Computed values

Calculations on an ordered monolayer of the carboxylic acid C11H5F17O2 (R-COOH → RCOO* + ½ H2, R = 1H,1H,2H,2H-perfluorodecyl) on clean Ni(111) (3.21 molecules per square nanometre, with 1 in the computational cell) with r2SCAN+rVV10 on rev-vdW-DF2 geometries (remark: not checked against measurements; uncertain by about 0.2 μB) yield a change in the ferromagnetic slab's spin moment on coating of 0.2 μB per molecule.

With optB88-vdW on rev-vdW-DF2 geometries, we obtain for an ordered monolayer of the alcohol C12H26O (R-OH → RO* + ½ H2, R = dodecyl) on bare Co(0001) (4.76 molecules per nm², 1 per cell) (remark: not checked against measurements; uncertain by about 0.2 μB) a change in the ferromagnetic slab's spin moment on coating of 0.1 μB per molecule.